Mn2 O24 P6 Ti3 W1 (R3, No. 146) was studied in r2SCAN+U, where its μ$_{0M}$ equals 0.10 T.
Within r2SCAN+U+rVV10, MnF$_3$·3H$_2$O (P2$_1$/c, No. 14) is found to have a μ$_{0M}$ of 0.38 T.
Within r2SCAN, intermetallic Sc$_5$Co$_4$Cu (P4/mmm, No. 123) is found to have a μ$_{0M}$ of 0.11 T and a spin polarisation at the Fermi level of 21 %.
LiBaCrF6 (P21/c) was studied in r2SCAN+U, where its μ$_{0M}$ equals 0.29 T.